Simulation summary

| Compound | System | Theory | Energy of substitution [eV] |
|---|---|---|---|
| L12 TaRh₃ | substitutional platinum on the tantalum site, 1 out of 8 | MACE-MPA-0 (machine-learned potential) | 2.84 |